r2SCAN+rVV10 gives ScBi [P63/mmc] a σ_abs/V for a small spherical nanoparticle in water at λ = 400–700 nm of 13 μm²/μm³ and a σ_abs/V for a small spherical nanoparticle in water at λ = 700–1350 nm of 4.4 μm²/μm³.
r2SCAN meta-GGA predicts that CrFeCoGe [Imm2] has a minimum Cr–Fe interatomic distance of 2.44 Å, a minimum Fe–Ge interatomic distance of 2.46 Å and a minimum Co–Ge interatomic distance of 2.47 Å.
r2SCAN meta-GGA predicts that Ca2Pt3InGa4 [P-4m2] has an unscreened Drude plasma frequency ħω_p of 5.23 eV, a smallest principal Drude plasma energy ħω_p of 3.43 eV, an energy of the lowest plasmon mode of 13.64 eV, a plasmonic quality factor −ε_1/ε_2 at 633 nm of 0.87, a solar absorptance at zero transmittance of 32 % and a VLT (10 nm film) of 36 %.
In the lab, K2ZrSi2O7 (P21/c) shows a density of 3.28 g/cm³ (monoclinic, single crystal, X-ray density, X-ray diffraction). r2SCAN meta-GGA gives khibinskite (K2ZrSi2O7) an E above hull of 0.0 meV atom⁻¹, a cohesive energy (E_coh) of 6.10 eV per atom and a volumetric mass density of 3.32 g/cc.